{"formula": "NbS2Br2", "case": "I-on-Br substitution in a sheet, 1 in every 12 substituted", "xc": "r2SCAN-L", "ionization potential (IP) [eV]": 5.69}
{"formula": "Au6CuInSn8 intermetallic", "sg": "P-3m1", "case": "neutral Au interstitial, 48-atom supercell, elemental reference states", "xc": "PBEsol", "defect formation energy [eV]": -0.57}
{"formula": "Mg2Ge2Sb3As", "sg": "C2", "xc": "PET-OMat-S+D3(BJ) (machine-learned potential)", "formation energy [eV per atom]": -0.04}
{"formula": "GeAs2Te4", "sg": "R-3m", "case": "sheet, 2 layers", "xc": "rVV10", "electron effective mass m* [m₀]": 0.06}
{"formula": "(010)-oriented PtSbSe surface", "sg": "Pmn21", "case": "t_film = 5.2 Å", "xc": "HSE06", "remark": "doubtful", "electron work function [eV]": 4.13}
{"formula": "beryllium zinc selenide (BeZn3Se4)", "sg": "R3m", "case": "(11-20) slab, t_film = 9.7 Å", "xc": "PBEsol", "ionization potential (IP) [eV]": 5.73}
{"formula": "potassium indium tungsten oxide (KInW2O8)", "sg": "P-3m1", "case": "neutral He interstitial, 36-atom supercell, elemental reference states", "xc": "r2SCAN", "defect formation energy [eV]": 0.05}
{"formula": "hafnium zirconium titanium nitride (Hf5ZrTi2N4)", "sg": "P1", "case": "neutral Ti vacancy defect, 36-atom supercell", "xc": "vdW-DF3-opt1", "density of states within about 0.4 eV of the Fermi energy [states/eV per atom]": 0.541}